Calculated properties

Q: What does r2SCAN meta-GGA give for the (010) surface of TaSb3O8 (Pc)?
A: The surface energy per unit area is 0.83 J/m2.

Task: estimate the r2SCAN meta-GGA result for Mo3V2W4 (P-3m1).
Answer: total magnetic moment per atom 0.00 μB/atom

Q: What does HSEsol give for AgCl32Mg4Tl23 (Cmmm)?
A: The total magnetic moment per atom is 0.00 μB/atom.

Task: estimate the HSE06 hybrid DFT result for Mg3BN3 (P63/mmc).
Answer: total magnetic moment per atom 0.00 μB/atom